Computed values

tetragonal Ba2FeO2F2 (I4/mmm)
functional: DFT (r2SCAN)
net magnetic moment μ: 0.56 μ_B/atom

Mn3ZnC (Pm-3m), -2.4% biaxial strain in the (110) plane
functional: DFT (PBEsol)
net magnetic moment μ: 1.04 μ_B/atom
experiment: unstrained Mn3ZnC (perovskite, Pm-3m): saturation moment per atom = 0.948 μB (ferromagnetic, per Mn atom)

orthorhombic NbWMoFe (Imm2)
functional: DFT (r2SCAN)
net magnetic moment μ: 0.43 μ_B/atom

trigonal MnIr3Al2 (P-3m1)
functional: hybrid DFT (HSE06)
net magnetic moment μ: 0.75 μ_B/atom

cubic TiAgNiAl (F-43m), at the lattice parameters of TiRhNiAl
functional: optB88-vdW
net magnetic moment μ: 0.00 μ_B/atom

orthorhombic MgPt2Ni (Cmmm)
functional: r²SCAN+SOC
net magnetic moment μ: 0.27 μ_B/atom

tetragonal V2Fe3Al (P4/mmm)
functional: optPBE-vdW
net magnetic moment μ: 0.14 μ_B/atom

rhombohedral RbOsF6 (R-3)
functional: DFT (PBEsol)
net magnetic moment μ: 0.38 μ_B/atom

MgMn3SeSTe2 (Pm), on the lattice of MgCd3SeSTe2
functional: HSEsol
net magnetic moment μ: 1.88 μ_B/atom

cubic PtMn (Pm-3m)
functional: r²SCAN+SOC
remark: not the ground state
net magnetic moment μ: 2.31 μ_B/atom

tetragonal Mg2CoPtCu4 (I4/mmm)
functional: DFT (PBEsol)
remark: not the ground state
net magnetic moment μ: 0.11 μ_B/atom

tetragonal Ca2MnO2Cl2 (I4/mmm)
functional: PBEsol+SOC
net magnetic moment μ: 0.60 μ_B/atom